Simulation summary

a-InGaZnO4 model prepared by cooling at 270 K/ps, In atom (bonded to 4 O at 2.04 to 2.08 Å), defect-free, quenched sample 5 by r²SCAN with semicore states (remark: such values missed their lab check, which had only other elements; a learned potential made the glass) → nuclear quadrupole interaction constant C_Q(¹¹⁵In) -305 MHz